Computed values

vacuum-separated HfO2 (110) slab containing 8 cation planes and constructed from the tetragonal structure (space group P42/nmc), planes indexed in a 3.6 Å × 3.6 Å × 5.2 Å cell, no surface passivation, after in-plane cell relaxation, using pre-relaxation areas / r2SCAN+rVV10 (remark: not checked against measurements) / effective CN in cation plane 7, counted from the surface of higher vacuum energy: 6.3 / effective CN in cation plane 8, counted from the surface of higher vacuum energy: 4.8
a free-standing (011) film of 8 cation layers cut from polar orthorhombic (Pca21) ZrO2, polar axis c, bare / r2SCAN+rVV10 (remark: not checked against measurements; it may have no barrier to the lower form; only metastable) / cation layer 7 effective coordination number (layers numbered from the +P face): 6.1 / cation layer 8 effective coordination number (layers numbered from the +P face): 5.2